Computed values

- Cu (Fm-3m, No. 225), decohesion at a (100) layer of zinc atoms substituting for copper, 3.92 Zn per nm² or 1 per 4 primitive cells of the plane, neutral cell, cut between atomic planes 1.79 Å apart: r²SCAN (remark: not checked against measurements) W_sep(with Zn) − W_sep(pure) per Zn atom for rigid cleavage -0.27 eV, critical cleavage stress σ_c for rigid separation 22.3 GPa, relative shift of the maximum traction from the pure-crystal value -5.3 %